Simulation summary

Compound	System	Method	Remark	Result
hydroxylated (1̄11) face of monoclinic-phase HfO₂ with singly coordinated OH at 2.3 nm⁻² and bridging OH at 2.3 nm⁻²	band of the bend of CH bonded to two C and Ru (mixed with the C-C stretch of CH bonded to two C and Ru; the 3rd highest in wavenumber of 4 such; 3 modes per cell) at the reacting site after the step O-H* + Ru(EtCp)(dmpd) → O-Ru(EtCp)* + Hdmpd (dmpd = 2,4-dimethylpentadienyl), supercell cross-section 1.3 nm²	PBEsol	such values missed their lab check in r2SCAN+rVV10; the product may have lower forms	harmonic wavenumber (intensity-weighted mean) 1001 cm-1
a-SiO₂ slab carrying 1.4 free OH per nm² of surface	etch step (*O)SiF3 + H2O(g) → *OH + SiF3(OH)(g) (H2O breaking the last Si-O back bond; once the site has reacted with 2 HF), initial d(Si-F) = 1.56, 1.57, 1.58 Å and d(Si-O) = 1.59 Å at the reacting Si, 1.59 Å bond broken, cell area 1.45 nm²	r2SCAN+rVV10	one patch of a glass that a learned potential made; one site of one small amorphous model; the surface is metastable, as it has a lower form	highest occupied level of the slab (after the step, with any gaseous product gone, relative to vacuum) -7.74 eV; lowest unoccupied level of the slab (after the step, with any gaseous product gone, relative to vacuum) -1.81 eV; change in the cell's outward dipole (after the step, with any gaseous product gone, from the surface before the step) 0.49 e Å